Calculated properties

At the PBEsol+DMFT level, a (11-20) slab of trigonal Al2C2CrNb3 [P3m1, trigonal] (film thickness 4.6 Å) shows a maximum long-time d-shell magnetic moment in the paramagnetic phase of 0.283 Bohr magnetons, a maximum equal-time d-shell moment of 1.912 Bohr magnetons and a m*/m_band of 1.121. At the PBEsol+DMFT level, a neutral Ti vacancy (site 1 of 2) in ZrTi2VS8 [P-1] (36-atom cell) shows a maximum long-time d-shell magnetic moment in the paramagnetic phase of 0.090 Bohr magnetons and a maximum equal-time d-shell moment of 1.762 Bohr magnetons.